Simulation summary

With GLLB-SC, we obtain for a two-dimensional crystal of SnZnSe₂ (under an in-plane biaxial strain of +1.2%) a calculated energy band gap of 2.24 eV. Calculations on La₂BiTe (space group Cmme) with optB88-vdW yield a calculated energy band gap of 0.00 eV.